First-principles data

| Compound | Symmetry | System | Functional | Remark | Result |
|---|---|---|---|---|---|
| Y4Ag4Se3STe4 | Pm, #6 | +1.8% [001]/[010] shear strain | MACE-MPA-0 (machine-learned potential) | - | total energy per atom referenced to zero strain 0.456 meV/atom; shear stress τ 0.296 GPa |
| A15 Zr3Au | Pm-3n | +3% biaxial strain in the (111) plane | r2SCAN | doubtful | total energy per atom referenced to zero strain 16.21 meV/atom |
| SrHOI | C2/m, #12 | at the lattice parameters of SrHOBr | HSE06 | - | computed electronic band gap 5.43 eV |
| Ti2TaC | P63/mmc | at 5 GPa | HSE03 | - | cell volume per atom 13.8 Å³/atom |
| NiAs-type ScTe | - | biaxial ε∥ = -1%, (10-10) plane | PBEsol | - | cell volume per atom 24.2 Å³/atom |
| Nb2Re2S5Te3 | P3m1, #156 | biaxial ε∥ = +2%, (0001) plane | BEEF-vdW | - | cell volume per atom 22.3 Å³/atom |
| HfCo2Sn | Pm-3m, #221 | - | r2SCAN | - | near-EF spin polarization 76.78 %; max. atomic spin moment ms 1.216 Bohr magnetons |
| CoCu | R-3m, #166 | pressurized to 10 GPa | PBEsol+DMFT | - | computed electronic band gap 0.00 eV |
| Cd2Zn3Te2O3 | P1, #1 | - | r2SCAN | - | hole conductivity effective mass (directional harmonic mean) 0.889 m₀ |
| GdAgOSe | P4/nmm, #129 | biaxial ε∥ = +4.5%, (001) plane | r2SCAN | - | net magnetization 1.75 Bohr magnetons per atom |
| Ga3AlSe3S | P3m1, #156 | pressurized to 1.5 GPa | rev-vdW-DF2 | - | 50th-percentile optical transition energy 4.695 eV |
| full-Heusler ZrCo2Ga | Fm-3m, #225 | - | PBEsol | - | net magnetization 0.25 Bohr magnetons per atom |